Computed values

Within r2SCAN+DMFT at 600 K with a fixed double counting, paramagnetic, La3Mg3Ni2 in C2/m is found to have a DMFT gap in the paramagnetic phase of 0.0 eV, a correlation-induced mass enhancement calculated with DMFT of 1.03, a γ per formula unit (DMFT) of 14.0 mJ/(mol K²), a largest equal-time local moment ⟨m_z²⟩^(1/2) from dynamical mean-field theory (DMFT) of 0.94 μB and a maximum persistent local moment μ_loc (one Cartesian component, paramagnetic DMFT) of 0.05 μB.